DFT results

When RhZn₆GaSb₈ [P1, triclinic] is calculated with r2SCAN+rVV10, the shear modulus is 25 GPa and the Young's modulus is 67 GPa.
We ran DFT (PBEsol) on Sc₅Ta₆N₁₂ [R3̄m, rhombohedral] and found that its shear modulus is 200 GPa and its Young's modulus is 489 GPa.
When Tm6YP3S6 [P-31m] is calculated with DFT (r2SCAN), the shear modulus is 45 GPa and the Young's modulus is 111 GPa.
When Bi2MgCdZnI12 [P312] is calculated with DFT (r2SCAN), the shear modulus is 5 GPa and the Young's modulus is 13 GPa.
When C₈H [P3̄m1, trigonal] is calculated with r2SCAN+rVV10, the shear modulus is 132 GPa and the Young's modulus is 319 GPa.
When Ti8CdB14Sb [Pmn21] is calculated with DFT (r2SCAN), the shear modulus is 163 GPa and the Young's modulus is 384 GPa.
We ran DFT (r2SCAN) on Ra₈SnO₆ [I4/mmm, tetragonal] and found that its shear modulus is 22 GPa and its Young's modulus is 57 GPa.
When Ca₆In₂NF [Fm3̄m, cubic] is calculated with DFT (r2SCAN), the shear modulus is 16 GPa and the Young's modulus is 43 GPa.
When Pb₂MgWO₆ [Pnma, orthorhombic] is calculated with r2SCAN+rVV10, the shear modulus is 64 GPa and the Young's modulus is 160 GPa.
When PtGe₂O₆ [Pbcn, orthorhombic] is calculated with DFT (r2SCAN), the shear modulus is 137 GPa and the Young's modulus is 349 GPa.
We ran r2SCAN+rVV10 on KSb₅S₈ [Pc, monoclinic] and found that its shear modulus is 13 GPa and its Young's modulus is 33 GPa.
We ran r2SCAN+U on LiMnO₂ [P2₁/c, monoclinic] and found that its shear modulus is 89 GPa and its Young's modulus is 214 GPa.
We ran DFT (r2SCAN) on Y3BiO7 [P-1] and found that its shear modulus is 76 GPa and its Young's modulus is 195 GPa.
We ran DFT (r2SCAN) on MgFeGe₂ [Pbam, orthorhombic] and found that its shear modulus is 42 GPa and its Young's modulus is 107 GPa.
When TiTa₆V₁₂WS₃₈ [P3, trigonal] is calculated with DFT (r2SCAN), the shear modulus is 31 GPa and the Young's modulus is 76 GPa.
We ran r2SCAN+rVV10 on Zn2BeS3 [Cmc21] and found that its shear modulus is 44 GPa and its Young's modulus is 113 GPa.
When Ga₅Al₃GeO₁₄ [Cm, monoclinic] is calculated with DFT (r2SCAN), the shear modulus is 94 GPa and the Young's modulus is 241 GPa.
When Zr₂CTe [P6₃/mmc, hexagonal] is calculated with DFT (r2SCAN), the shear modulus is 96 GPa and the Young's modulus is 236 GPa.
We ran r2SCAN+U on Ba₄Cu₃O₆F₂ [I4/mmm, tetragonal] and found that its shear modulus is 45 GPa and its Young's modulus is 117 GPa.
We ran DFT (r2SCAN) on MoO₃ [P2₁2₁2₁, orthorhombic] and found that its shear modulus is 33 GPa and its Young's modulus is 85 GPa.
We ran DFT (r2SCAN) on hexagonal WSi₂ and found that its shear modulus is 166 GPa and its Young's modulus is 404 GPa. In experiments on WSi2 (I4/mmm), the shear modulus is 204 GPa and the Young's modulus is 468 GPa.
When CaCo₂O₄ [I4₁/a, tetragonal] is calculated with r2SCAN+U, the shear modulus is 51 GPa and the Young's modulus is 135 GPa.
We ran DFT (r2SCAN) on Na₂Ru₂O₇ [Ima2, orthorhombic] and found that its shear modulus is 70 GPa and its Young's modulus is 178 GPa.
We ran DFT (r2SCAN) on RuPt2 [P-3m1] and found that its shear modulus is 111 GPa and its Young's modulus is 295 GPa.
We ran DFT (r2SCAN) on Hf₄Ge₂Si₄SbTe [Amm2, orthorhombic] and found that its shear modulus is 74 GPa and its Young's modulus is 181 GPa.
We ran r2SCAN+rVV10 on BiInF₆ [Pmc2₁, orthorhombic] and found that its shear modulus is 41 GPa and its Young's modulus is 108 GPa.
We ran r2SCAN+rVV10 on Cd(OH)F [P63mc] and found that its shear modulus is 14 GPa and its Young's modulus is 40 GPa.
When LiSr₄B₃N₆ [Im3̄m, cubic] is calculated with DFT (r2SCAN), the shear modulus is 43 GPa and the Young's modulus is 109 GPa.
We ran DFT (r2SCAN) on Ti₂CO [I4₁/amd, tetragonal] and found that its shear modulus is 169 GPa and its Young's modulus is 409 GPa.
When SrPt₃Al₂ [P6/mmm, hexagonal] is calculated with DFT (r2SCAN), the shear modulus is 75 GPa and the Young's modulus is 192 GPa.
We ran DFT (r2SCAN) on Y₅Ge₄Te [Pmmn, orthorhombic] and found that its shear modulus is 47 GPa and its Young's modulus is 116 GPa.
We ran r2SCAN+rVV10 on Y₃IrO₆ [R3̄, rhombohedral] and found that its shear modulus is 57 GPa and its Young's modulus is 152 GPa.